DFT results

Q: What does r2SCAN+rVV10 give for the band of the Si-N stretch of NH2 bonded to Si (mixed with the motion of the slab's own bonds; the higher in wavenumber of 2 such; 2 modes per cell) at the reacting site after the step N-H* + SiMe3(NMe2) → N-SiMe3* + HNMe2 on a-Si$_{3}$N$_{4}$ surface (4.3 NH$_{2}$ nm⁻², 4.3 NH nm⁻²) (computational cell 1.2 nm² in area) (remark: such values missed their lab check in r2SCAN+rVV10; one small patch, and a learned potential made the glass; the product may have lower forms)?
A: The intensity-weighted ⟨ν̃_harm⟩ is 859 cm^-1 and the ω$_{harm}$ (D in place of H) is 818 cm^-1.